Within r²SCAN, Dy-doped wurtzite AlN with Dy on 16.7% of cation sites (unstressed, disorder represented by a single Al40Dy8N48 quasirandom cell) (remark: not checked against measurements) is found to have a unit-cell parameter a of 3.227 Å and a unit-cell edge c of 5.094 Å.

Within B2GP-PLYP-D3(BJ)//ωB97X-D3(BJ), the gas-phase ion-pair formation e⁻ + CH3CHFCH3 → CH3CHF⁺ + CH3⁻ + e⁻ (parent molecule: 2-fluoropropane) (remark: not checked against measurements) is found to have a thermodynamic threshold energy at 0 K of 11.70 eV.